MACE-MPA-0+D3(BJ) (machine-learned potential) gives InGeTe (R-3m) an arithmetic mean of the Voigt and Reuss shear moduli of 13.76 GPa, a Young's modulus E in the Hill approximation of 35.18 GPa, an elastic stiffness constant C11 of 55.64 GPa, an elastic stiffness constant C12 of 22.29 GPa, an elastic stiffness constant C13 of 11.88 GPa and an elastic stiffness constant C33 of 40.64 GPa.